Simulation summary

isolated neutral W–Bi atom pair, lowest electronic state found, spin-unrestricted / scalar-relativistic r2SCAN / net number of unpaired spins (1.1 Å apart) 1 / net number of unpaired spins (1.2 Å apart) 1 / net number of unpaired spins (1.3 Å apart) 1 / net number of unpaired spins (1.4 Å apart) 1 / net number of unpaired spins (1.5 Å apart) 1 / net number of unpaired spins (1.6 Å apart) 3
diamond cubic Si, Ni$_{Si}$, net spin 1 μB at charge +1 and 0 μB at charge 0 / hybrid DFT (HSE06) (remark: the spin is unsure; such energies were too low in their lab check) / vertical emission energy if radiative (electron capture at charge +1) 0.87 eV / vertical photoionization energy (hole release from charge +1) 0.27 eV